{"formula": "ZrTiPd intermetallic", "sg": "P4/nmm", "xc": "r2SCAN-L", "E_f [eV atom⁻¹]": -0.4}
{"formula": "SnCdSeTe", "sg": "Pmn21", "xc": "optB86b-vdW", "remark": "doubtful: it includes the strain energy of another functional's geometry", "E_f [eV atom⁻¹]": -0.4}
{"formula": "Hf2Ti4CN3", "sg": "C2", "xc": "DFT (PBEsol)", "E_f [eV atom⁻¹]": -1.5}
{"formula": "NbNi2 intermetallic", "sg": "Immm", "xc": "r2SCAN meta-GGA", "E_f [eV atom⁻¹]": -0.2}